Computed values

formula & case & functional & remark & segregation energy relative to the middle of the film (negative = favorable) [eV per Y] \\
\hline
M-phase (P21/c) Hf$_{0.5}$Zr$_{0.5}$O$_{2}$ ($\bar{1}$11) film with 6 layers of metal ions and vacuum on both sides & Hf and Zr in alternate planes, bare, doped with 1 Y for Hf and 1 interstitial H per 44 Å² cell, dopants in the second cation layer & LDA on r2SCAN+rVV10 geometries & the same calculation in r2SCAN+rVV10 missed its lab check & 0.000 \\
a free-standing (001) film of 6 cation layers cut from antipolar orthorhombic (Pbca) ZrO2 & indexed on a 10.1 × 5.3 × 5.1 Å cell, bare, doped with 2 Y for Zr and 1 O vacancy per 53 Å² cell, dopants in the outermost cation layer & one-shot HSE06 on r2SCAN+rVV10 orbitals and geometries & the same calculation in r2SCAN+rVV10 missed its lab check; includes a lasting rearrangement of the host; the doped film is only metastable with the dopants in the middle; includes a rearrangement of a face with the dopants in the middle & -0.438 \\
a free-standing (110) film of 6 cation layers cut from rutile (P42/mnm) TiO2 & 2×1 cell, bare, doped with 1 Y for Ti and 1 interstitial H per 38 Å² cell, dopants in the second cation layer & LDA on r2SCAN+rVV10 geometries & the same calculation in r2SCAN+rVV10 missed its lab check & -0.062 \\
a free-standing (111) film of 6 cation layers cut from monoclinic (P21/c) HfO2 & bare, doped with 2 Y for Hf and 1 O vacancy per 49 Å² cell, dopants in the second cation layer & PBEsol on r2SCAN+rVV10 geometries & the same calculation in r2SCAN+rVV10 missed its lab check & -0.553 \\